First-principles data

HSE06 on r2SCAN geometries gives an O atom (bonded to 2 In and 2 Ga; 3.67 Å from the defect) at an O vacancy (charge 0; the missing O was bonded to 1 In, 1 Ga and 1 Zn; nearest metals Ga at 1.6 Å, Zn at 1.8 Å, In at 2.0 Å, Zn at 3.4 Å and Ga at 3.5 Å) in In-Ga-Zn oxide (amorphous, 1:2:1 metal atomic ratio) (remark: such values missed their lab check; a learned potential made the glass) a ¹⁷O quadrupolar coupling constant C_Q of 3.50 MHz.

transition-state theory with Eckart tunneling on ωB97M-V//ωB97X-D3(BJ) predicts that the gas-phase reaction Si(CH3)2(N(CH3)2)2 + Si(OH)2(OSiH3)2 → Si(CH3)2(N(CH3)2)(OSi(OH)(OSiH3)2) + HN(CH3)2 (second reactant: a molecular model of a geminal silanol; surface modeled: silica) (remark: not checked against measurements; part of the path wasn't followed, so the barrier may be higher) has a log10 of the high-pressure-limit rate constant (cm³ molecule⁻¹ s⁻¹) at 100 °C of -21.3, a log10 of the high-pressure-limit rate constant (cm³ molecule⁻¹ s⁻¹) at 200 °C of -20.6, a log10 of the high-pressure-limit rate constant (cm³ molecule⁻¹ s⁻¹) at 300 °C of -20.2 and a log10 of the high-pressure-limit rate constant (cm³ molecule⁻¹ s⁻¹) at 400 °C of -19.8.

r2SCAN-D4//ωB97X-D3(BJ) predicts that the product complex of the vapor-phase ligand redistribution MoO2Br2 + AlH3 → MoH(O)2Br + AlH2Br (2S+1 = 1) (remark: not checked against measurements) has a relative enthalpy at 298 K (vs. separated reactants) of -143.6 kJ/mol.

LAK on r2SCAN geometries predicts that 4H-SiC (P63mc) doped with 3.8×10²⁰ cm⁻³ Al (0.781% of the Si sublattice) (periodically repeated neutral dopants, h site coordinated by 4 C, r2SCAN lattice constants of the pristine host, site symmetry 3m, no SOC) (remark: not checked against measurements; another form is close in energy, and other methods may prefer it) has a Fermi level penetration into the valence band (rigid bands of the pure host, same hole density) of 0.087 eV and an electronic density of states at E_F from the undoped band structure, held rigid with the same number of valence band holes of 6.7e+21 per eV per cm³.

DFT (r2SCAN) predicts that a single Cu interstitial in bond-switching amorphous SiO2 of ordinary density (ε_F = E_g/2, referenced to the VBM) (remark: not checked against measurements; the glass is a bond-switching model) has a charge state with the lowest formation energy of 1 e.

r2SCAN+rVV10 gives Si(111), with one CH3 on each top Si atom (remark: a thin slab's edges, which may be those of its other face) an E_V relative to E_vac of -3.96 eV and an E_CBM − E_vac of -2.72 eV.

harmonic transition-state theory on r2SCAN+rVV10//rev-vdW-DF2 predicts that the reaction Al(CH3)3* + TiBr4* → Al(CH3)3Br* + TiBr3* on Al-terminated Al3Ti(110) (remark: the same calculation in rev-vdW-DF2 missed its lab check on barriers; may include the slab's own magnetism; the program warned about an electronic state) has a log₁₀(k_1/s⁻¹), forward step, per site with θ = 1 for each adsorbed reactant, T = 200 °C of -0.4, a log₁₀(k_1/s⁻¹), forward step, per site with θ = 1 for each adsorbed reactant, T = 300 °C of 2.0, a log₁₀(k_1/s⁻¹), forward step, per site with θ = 1 for each adsorbed reactant, T = 400 °C of 3.7 and a log10 of the backward rate constant in site⁻¹ s⁻¹ at 300 °C and unit coverages of 5.4.

DFT (r2SCAN) predicts that Mg on Al's site in RuAl (Pm-3m) (remark: not checked against measurements) has a solution energy of Mg relative to bulk Mg and bulk Al of 1.94 eV.

DFT (r2SCAN) predicts that magnesium replacing gallium in wurtzite gallium(III) nitride (charge -1, atom: N with 3 Ga at 1.91 Å and 1 Mg at 2.03 Å, 2.0 Å from the defect) has a N Bader charge q (ground state) of -1.72 e and a shift in the QTAIM atomic charge of N from its value in the defect-free crystal of -0.11 e.

HISS predicts that interstitial H near the Si3N4/Si(001) interface (8.5 Å into the Si from interface 1, bonded to 2 Si at charge +1, bonded to 1 Si at charge -1, Fermi level at the VBM of Si, against H2 molecules) (remark: one site in one model; not checked against measurements) has a formation energy, charge state +1 of 0.56 eV, a formation energy, charge state 0 of 1.77 eV and a formation energy, charge state -1 of 2.83 eV.

hybrid DFT (HSE06) gives a vanadium-substituted Se site in free-standing monolayer 2H-WSe2 (remark: a hybrid suits the metal reservoir poorly; a lower bound, as the guest's own compounds aren't counted; not checked against measurements) a formation energy at q = 0 under tungsten-rich conditions with body-centered cubic vanadium as the V source of 2.31 eV and a formation energy at q = 0 under selenium-rich conditions with body-centered cubic vanadium as the V source of 3.28 eV.

r2SCAN-D4//ωB97X-D3(BJ) predicts that the gas-phase dissociation GeMe(SiH3) → GeMe + SiH3 (remark: not checked against measurements) has a BDE(0 K) of 2.26 eV.

hybrid DFT (HSE06) gives free-standing 2H-MoTe2 monolayer containing Mn_Mo beside V_Te (remark: such sites, shapes and spins missed their lab check) a nearest-neighbor Mn–Te distance in charge state +1 of 2.61 angstrom, a Mn Bader charge, charge state +1 of 0.76 e, a nearest-neighbor Mn–Te distance in charge state 0 of 2.65 angstrom, a Mn Bader charge, charge state 0 of 0.81 e, a nearest-neighbor Mn–Te distance in charge state -1 of 2.60 angstrom and a Mn Bader charge, charge state -1 of 0.76 e.

HISS gives technetium replacing silicon in zincblende Si0.5Ge0.5 (ordered compound, not a random alloy, M_tot(q = 0) = 1 μB, M_tot(q = -1) = 0 μB) (remark: such values missed their lab check) an emission FWHM at 0 K for electron capture in charge state 0 of 0.09 eV and an emission FWHM at 0 K for hole capture in charge state -1 of 0.09 eV.

rev-vdW-DF2 gives flake-C13 adsorbed on Mo(110) (flake-C13: three fused rings of six bare carbon atoms, around one that they share) a net QTAIM charge on the adsorbate of -4.67 e, a Δφ on adsorption at 1.75 nm² per adsorbate of 0.02 eV and a harmonic ν_max of the adsorbate of 1205 cm-1.

PBEsol ΔSCF on r2SCAN+rVV10 geometries predicts that an F atom (bonded to C; F-C 1.34 Å; one of 3 alike) of intact adsorbed hexafluoroacetylacetone (enol) on clean a-InGaZnO4 slab (areal coverage of 0.86 per square nanometer) (remark: not checked against measurements; one small patch, and a learned potential made the glass; at best metastable, as a reacted form is lower; a bond of the surface opens) has a ΔE_B(F 1s) vs. Hhfac(g) (F bound to C, 1.34 Å from its heavy neighbor) of -1.11 eV.

harmonic transition-state theory on rev-vdW-DF2 gives loss of one I atom from adsorbed MoI3 to the surface, forming MoI2* and I*, on Si-terminated Mo3Si(110) (remark: this method missed its lab check on barriers) a 200 °C forward rate constant, log10(k/s⁻¹) of 9.5, a 300 °C forward rate constant, log10(k/s⁻¹) of 9.9, a 400 °C forward rate constant, log10(k/s⁻¹) of 10.3 and a log10 of the backward rate constant in site⁻¹ s⁻¹ at 300 °C and unit coverages of 11.0.

ωB97M-V//ωB97X-D3(BJ) predicts that gaseous InF2(NHMe2) (name: (dimethylamine)difluoroindium) (remark: not checked against measurements) has an adiabatic electron affinity EA_ad of 2.42 eV.

PBE0-D3(BJ) gives the gas-phase reaction SiH2(NH3) → SiH2 + NH3 a d(Si-N) to the leaving ligand in the reactant of 2.035 angstrom, a total Wiberg-Mayer bond order to the leaving ligand of 0.56, a compliance-based force constant of the bond that breaks of 114 N/m, a Bader charge of the leaving ligand in the reactant of 0.05 e and an unrelaxed electronic dissociation energy of 137 kJ/mol.

r2SCAN+rVV10 predicts that an I atom (in I2Ti; bonded to Ti, and to Ir of the surface; one of 2 alike) of reacted TiI4 (split into I2Ti (on Ir) and 2 × I (on Ir)) on clean Ir(111) (areal coverage of 0.98 per square nanometer) (remark: other products may be lower) has a r(I-Ti) of 2.71 angstrom, a length of the I-Ir bond to the substrate of 2.79 angstrom and a height along the surface normal, measured from the adsorbate-free slab's topmost heavy atom of 2.9 angstrom.

PBEsol on r2SCAN+rVV10 geometries predicts that an unsupported (101) nanosheet comprising 16 cationic layers of orthorhombic Pca21-Hf0.5Zr0.5O2 (P_s along c, interleaved Hf and Zr atomic layers, nothing adsorbed) (remark: not checked against measurements) has a bulk energy of the parent phase with respect to monoclinic P21/c bulk of 55.2 meV per cation.

r2SCAN+rVV10 predicts that the reaction Hf(NEtMe)4 → C12H31HfN4* + H* (by C-H scission; Hf(NEtMe)4 = tetrakis(ethylmethylamido)hafnium) at a full inhibitor layer of trimethoxy(propyl)silane (bound by Si(nPr)(OMe)3 → SiC5H13O2* + CH2O* + ½ H2; 2.0 per nm²) on clean W(110) (surface cell area 1.48 nm²) (remark: an unconfirmed saddle; the inhibitors move aside, over an unknown barrier) has a TS bond length of the reacting C–H pair of 1.74 angstrom, a TS bond length of the reacting H–W pair of 2.05 angstrom and a TS bond length of the reacting C–W pair of 3.31 angstrom.

ωB97M-V/SMD//B3LYP-D4 predicts that the aqueous cleavage of the In-N bond of [In(OH)3-NH2]⁻ (a cluster model of InN in an alkali) by HF with H3O⁺ (explicit solvation by 3 extra waters, 1 molar etchant in preassociated form, bond from metal to entering group formed first) (remark: this method missed its lab check; includes the metal's uptake of water; the metal may hold too few waters) has a G_rel of the reactant complex (RC) at 25 °C, with the infinitely separated reactants set to zero of -171.3 kJ/mol, an activation free energy from the separated reactants to the first transition state (In–F bond formation) at 25 °C of -143.2 kJ/mol, a relative Gibbs energy ΔG of the intermediate (bond uncleaved, incoming non-water group bound to the metal, 25 °C, separated reactants as zero) of -177.4 kJ/mol, a Gibbs free energy of TS2 (In–N bond cleavage) relative to the separated reactants at 25 °C of -130.4 kJ/mol and a ΔG(separated reactants → product complex) at 25 °C of -157.5 kJ/mol.

B3LYP-D4/C-PCM with 12 explicit outer waters gives [Hf(OH)3(H2O)4]⁺(aq) (pentagonal bipyramid, spin multiplicity 1) an average Hf–O(hydroxide) bond length of 2.067 angstrom, a mean Hf–O(H2O) bond length of 2.285 angstrom, an avg. no. of H-bonds donated to outer H₂O of 10 and a ⟨n_HB⟩ accepted from outer-shell waters of 4.